First-principles data

* the gas-phase dissociation SeH(SH) → SeH + SH: CCSD(T)//ωB97X-D3(BJ) (remark: not checked against measurements) bond dissociation energy (BDE) at 0 K 2.29 eV